According to rev-vdW-DF2, the reaction SiH2Cl2* → SiHCl2* + H* on Si-terminated tetragonal WSi2(112) precovered with 12.9 O per nm² (1.24 nm² cell) (remark: not checked against measurements; the surface itself rearranges; may include a further rebuilding of the surface) has a reaction energy for separately adsorbed reactants and products of -0.30 eV. At the r2SCAN+rVV10//rev-vdW-DF2 level, the reaction AlH2(iPr-amd)* → AlH2* + iPr-amd* on Al/Cu-terminated η2-CuAl(001) (axes b < c < a) (iPr-amd: N,N'-diisopropylacetamidinate) (remark: this method puts whole depositions too far uphill) shows a reaction energy for separately adsorbed reactants and products of 0.12 eV. At the HSE06-D3(BJ)//r2SCAN+rVV10 level, the reaction H* + Br* → HBr(g) (recombinative desorption) at neighbouring atoms of two dimers in one row (Ge-H and Sn-Br) on otherwise clean Ge(001)-2×1 (2.56 nm² cell) (remark: not checked against measurements) shows an energy change of reaction, final state = separated products of 1.84 eV. According to RPBE//r2SCAN+rVV10, the reaction O-H* + InMe2(dmp) → O-InMe2* + NMe2Pr (first ligand exchange; dmp = 3-dimethylaminopropyl) on bixbyite In$_2$O$_3$(111) with a bridging hydroxyl coverage of 3.4 OH/nm² (1.78 nm² cell) (remark: not checked against measurements) has a net reaction energy including product desorption, from separated reactants to separated products of -0.43 eV, an energy of the separated products relative to the separated reactants, at the best site found of -1.02 eV, a reaction energy excluding product desorption (separated reactants to adsorbed products) of -0.17 eV and an energy needed to release the adsorbed product into the gas phase of -0.26 eV. At the optB88-vdW//rev-vdW-DF2 level, the reaction HCOOH* → COOH* + H* on Ru(0001) precovered with 1.3 hfac per nm² (1.59 nm² cell, hfac: hexafluoroacetylacetonate) (remark: not checked against measurements; an adsorbed state may be short-lived) shows a reaction energy for separately adsorbed reactants and products of -0.40 eV. At the PBE0-D3(BJ) on r2SCAN+rVV10 geometries level, the reaction Si-O + HBr → Si-Br + H-O of one molecule with one Si-O bond in non-crystalline Hf$_2$Si$_2$O$_5$N$_2$ (lowest found in a search over such bonds) (remark: the same calculation in r2SCAN+rVV10 missed its lab check on reaction energies; a learned potential made the glass; the search is unsure in glasses with a metal; the attacked bond doesn't fully break) shows a Δ$_r$E relative to the infinitely separated molecule and glass, negative if exoergic of -0.13 eV. At the rev-vdW-DF2 level, dissociation of adsorbed CH$_3$N(CH$_3$)CH$_2$CH$_2$NCH$_3$ into CH$_3$N(CH$_3$)CH$_2$CH$_2$NCH$_2$* and H* on Al-terminated NiAl(100) (remark: not checked against measurements) shows a reaction energy for separately adsorbed reactants and products of -0.43 eV. At the optB88-vdW//rev-vdW-DF2 level, bond cleavage in N$_2$H$_4$* yielding NH$_2$NH* and H* on the (211) facet of Rh after preadsorption of 1.7 C5H4Et per nm² (1.78 nm² cell) (remark: not checked against measurements) shows a reaction energy for separately adsorbed reactants and products of -0.36 eV. At the r2SCAN+rVV10//rev-vdW-DF2 level, the dissociation of adsorbed CH$_2$N to adsorbed CH$_2$ and N on Sc/Si-terminated ScSi(010) (unit cell with c < a < b) (remark: not checked against measurements) shows a reaction energy for separately adsorbed reactants and products of 0.15 eV. At the r2SCAN+rVV10//rev-vdW-DF2 level, the reaction MoCp2* + H* → Mo(Cp)* + CpH* on Mo/N-terminated β-Mo2N(001) (remark: this method puts whole depositions too far uphill; an adsorbate's ring lies on the surface, and has nearly left its metal) shows a reaction energy for separately adsorbed reactants and products of -0.11 eV. According to RPBE//rev-vdW-DF2, Si$_3$H$_8$* → SiH$_3$SiHSiH$_3$* + H* on Si-terminated RhSi(011) (MnP type, b < a < c) with 8.8 Cl nm⁻² preadsorbed (1.58 nm² cell) (remark: not checked against measurements; an adsorbed state may be short-lived) has a reaction energy for separately adsorbed reactants and products of -0.79 eV. At the HSE06-D3(BJ)//r2SCAN+rVV10 level, the reaction Hf(NMe2)4 → Hf(NMe2)3* + NMe2* (dissociative adsorption) on adsorbate-free rutile SnO$_2$(110) (1.29 nm² cell) (remark: not checked against measurements; its electronic state is in doubt; other bonds change too; sensitive to the slab's thickness) shows a reaction energy from separated reactants to product of -5.22 eV.